First-principles data

[rev-vdW-DF2] Ga8Te5S3 (space group Pm): hole effective mass (harmonic mean over directions) = 0.210 m0